| compound | space group | system | functional | remark | result |
|---|---|---|---|---|---|
| W(110) (clean surface) | - | reaction AlMe2(OiPr) → AlMe(OiPr)* + Me* (AlMe2(OiPr) = isopropoxodimethylaluminium), supercell area of 1.13 nm² | RPBE//r²SCAN+rVV10 | not checked against measurements | ΔE_rxn (separated reactants → adsorbed products, surface annealed) -1.36 eV |
| Si28B6P4O75 glass (a borophosphosilicate with Si, B and P in the atomic proportions 14:3:2) | - | reaction B-O + NH3 → B-NH2 + H-O of one molecule with one B-O bond, single reaction site chosen for low E_product, 1.36 Å bond, first shell of attacked B: 3 O, of leaving O: 1 B and 1 Si, θ(B–O–Si) = 149° | r²SCAN+rVV10 | this method missed its lab check on reaction energies; the glass is a bond-switching model; other bonds change too | reaction energy relative to the gas-phase molecule and the pristine glass (negative = exothermic) -0.76 eV |
| alpha-Al2O3 | R-3c | Y on Al's site, neutral, 1e20 defects/cm³, averaged over directions | HSE06 (partly with r²SCAN force constants) + T-matrix and Boltzmann transport | the same calculation in r2SCAN missed its lab check | κL (300 K, defect mass perturbation only) 30.8 W/m-K; κL (300 K, defect IFC perturbation only) 30.0 W/m-K |
| gas-phase dissociation AcOEt → CH3CHOC(O)CH3 + H | - | parent molecule: ethyl acetate | r²SCAN-D4//ωB97X-D3(BJ) | not checked against measurements | bond cleavage energy at 0 K 3.86 eV |
| amorphous indium gallium zinc oxide with an atomic ratio of In:Ga:Zn = 2:1:1 | - | In atom (bonded to 4 O at 2.04 to 2.11 Å), quenched, defect-free, sample ID 6 | r2SCAN | such values missed their lab check, which had only other elements; a learned potential made the glass | ¹¹⁵In C_Q 109 MHz; electric-field-gradient (EFG) asymmetry η 0.44 |
| substitutional defect Hf_S in an unsupported 2H-WS2 sheet one monolayer thick | - | - | r²SCAN+rVV10 | a lower bound, as the guest's own compounds aren't counted; not checked against measurements | formation energy of the neutral defect (W-rich, Hf from hcp Hf) 2.11 eV; formation energy of the neutral defect (S-rich, Hf from hcp Hf) 3.39 eV |
| gaseous Cr(dmap)3 | - | dmap: 1-dimethylamino-2-propoxo | PBE0-D3(BJ) | - | energy of the broken-symmetry doublet relative to the quartet 75.8 kJ/mol |
| Si(100)-(2×1):Br with one Br per dimer Si atom | - | one impact of a neutral 15 eV Ar atom, incident along the normal, aimed at a point 0.1 Å from the highest atom, which is Br, on a line that passes 0.10 Å from Br 2.1 Å above the top and 0.70 Å from Si at the top, slab at 0 K, at the moment of the greatest force on the projectile | PBEsol on r²SCAN geometries | not checked against measurements; one trajectory, not a mean | system potential energy measured from that of the unperturbed target and the free projectile 10.10 eV |
| Ru_6 cluster on monolayer MoS2 | - | minimum-energy configuration found, non-reacted with the surface | PBEsol | the same calculation in r2SCAN+rVV10 missed its lab check; its magnetic state differs between methods | energy gain per atom on clustering of isolated adatoms (positive if clustering is favorable) 1.41 eV; adatom detachment energy (one atom, final state an isolated adatom) 1.82 eV; E/atom above the bulk metal 2.60 eV; average binding energy per atom of the supported cluster, free-atom reference (positive = bound) 5.17 eV; fragmentation energy into adsorbed clusters of 3 and 3 atoms 1.72 eV |
| ZB GaAs | - | point defect As_Ga, q = +2 | r2SCAN | such values missed their lab check; one k-point can split like atoms by about 0.3 eV | As 3d XPS binding energy shift from the pristine host (initial-state approximation, one atom 0.0 Å away from the defect center) 2.66 eV; ΔEB(As 3d) relative to the perfect crystal (initial state, mean of 4 atoms 2.5 Å from the defect centre) 1.23 eV |
| elementary step Ti(HCl)NCl2* → TiNCl2* + HCl* on TiN(100) with mixed N/Ti termination | - | - | rev-vdW-DF2 | this method missed its lab check; a bond is so stretched that an adsorbate may be little more than its pieces; freeing the products takes more than this barrier; a reactant or product has no intact minimum | intrinsic activation energy of the surface step, from the adsorbed reactant 0.07 eV |
| Co | P63/mmc | randomly placed interstitial N atoms, 6.2 per 100 lattice sites, begun with parallel moments | PBEsol | - | typical nearest-neighbor distance d(N–N) 3.35 Å; typical distance d(N–Co) to the closest Co atom 1.81 Å; typical nearest-neighbor distance d(Co–Co) 2.40 Å |
| wurtzite Al0.67Sc0.33N with B on 16.7% of the cation sites | - | (0001) film at -2% biaxial strain, one quasi-random Al24Sc16B8N48 cell, lowest unconstrained path found for polarization reversal in 48 formula units | HSE06 on r²SCAN+rVV10 geometries | not checked against measurements | switching barrier Eb 57.8 meV per formula unit |
| reactant complex of the gas-phase oxidative addition Ru(PhEt) + CH3CH2I → Ru(C2H5)(PhEt)I | - | triplet; PhEt: ethylbenzene | ωB97X-D3(BJ) (ωB97X-V for some structures) | - | relative entropy at 298 K and 1 bar (vs. separated reactants) -153.9 J/(mol K) |
| gas-phase dipolar dissociation e⁻ + ScCl3(C2H4) → ScCl3⁻ + C2H4⁺ + e⁻ | - | - | B2GP-PLYP-D3(BJ)//ωB97X-D3(BJ) | not checked against measurements | thermodynamic threshold energy at 0 K 9.37 eV |
| single aluminum atom adsorbed on the Al-terminated (101) facet of Al3Hf in the D022 phase | - | unreconstructed, termination with the lowest surface energy | r2SCAN | this method missed its lab check on pure metals' adatoms | migration energy Em for motion along [010] 0.39 eV; sum of formation and migration energies for diffusion along [010], stoichiometric composition at 300 °C 1.23 eV; energy barrier to migration at right angles to [010] 0.51 eV; E_f + Em, diffusion ⊥ [010], stoichiometric, 300 °C 1.35 eV |